Crystal, Symmetry, System, Method, out-of-plane strain normal to (001) [%]
MnO2, P42nm, +1.5% biaxial strain in the (001) plane, DFT (r2SCAN), -1.025
Pb₂SSe, P4/nmm, -1.5% biaxial strain in the (001) plane, DFT (r2SCAN), 0.327
rutile-type cobalt(II) fluoride, -, -1.6% biaxial strain in the (001) plane, DFT-PBEsol, 1.504
BaCaLuAsO₆, P4₂/mmc, +2% biaxial strain in the (001) plane, DFT-PBE, -1.067
LaYAl₂O₆, P4/mmm, +3% biaxial strain in the (001) plane, DFT-PBE, -1.902
CoAgCuAl, I4̄m2, -1% biaxial strain in the (001) plane, DFT-PBEsol, 1.360
CaHfNi₂C₂, P4̄m2, -1% biaxial strain in the (001) plane, DFT (LDA), 0.577
β-Sn, I41/amd, +1% biaxial strain in the (001) plane, DFT-PBEsol, -0.661
TiVO₄, I4̄m2, +1.5% biaxial strain in the (001) plane, DFT (LDA), -2.353
InAlP₂, P4̄m2, -0.8% biaxial strain in the (001) plane, DFT-PBE, 0.828
CrTi₃ZrN₅, I4mm, -2.4% biaxial strain in the (001) plane, DFT-PBEsol, 1.124
MgCd₂ZnTe₄, I4̄, -0.5% biaxial strain in the (001) plane, DFT-PBE, 0.620
HgBa2Ca2Cu3O8, P4/mmm, +0.5% biaxial strain in the (001) plane, DFT-PBE, -0.239
Ti2Co3Al3, P-4m2, -0.75% biaxial strain in the (001) plane, DFT-PBE, 0.816
LiLaW₂O₈ (lithium lanthanum tungstate), I4̄, -1% biaxial strain in the (001) plane, DFT-PBEsol, 0.737
HfZr3O8, P-4m2, +1.5% biaxial strain in the (001) plane, DFT-PBE, -0.563
L10 PtPd, -, -1.5% biaxial strain in the (001) plane, DFT-PBEsol, 2.152
CuAu-ordered InGaSb₂, -, +2% biaxial strain in the (001) plane, DFT-PBEsol, -2.096
Co3NiSi8, I4/mmm, +1.5% biaxial strain in the (001) plane, DFT-PBEsol, -1.703
RuRh₂CoAl₄, P4mm, -0.75% biaxial strain in the (001) plane, DFT-PBEsol, 0.574
HfZrNbN₃, I4mm, -0.8% biaxial strain in the (001) plane, DFT-PBE, 0.371
Ag3CuNi2Sn2, P-4m2, -0.8% biaxial strain in the (001) plane, DFT-PBEsol, 1.192
BaCrO₂, P4/mmm, -1% biaxial strain in the (001) plane, DFT-PBE, 0.782
Fe₃C₂, I4/mmm, +1% biaxial strain in the (001) plane, DFT-PBE, -0.540
HfZrN₂, P4mm, +2% biaxial strain in the (001) plane, DFT-PBEsol, -0.839
rutile MgF2, P42/mnm, +1% biaxial strain in the (001) plane, DFT-PBE, -0.588
stannite Cu2CdSnS4, I-42m, -1.2% biaxial strain in the (001) plane, DFT (r2SCAN), 1.595
Zn3SiO5, P4/nmm, -0.5% biaxial strain in the (001) plane, DFT-PBE, 0.502
Li₂PdH₄, I4/mmm, -1.5% biaxial strain in the (001) plane, DFT-PBE, 0.335
rutile hafnium oxide, P4₂/mnm, -0.8% biaxial strain in the (001) plane, DFT-PBEsol, 0.529
NbP (niobium phosphide), I4₁md, +2% biaxial strain in the (001) plane, DFT-PBEsol, -1.700
WGeSi, I4mm, -3% biaxial strain in the (001) plane, DFT-PBEsol, 1.580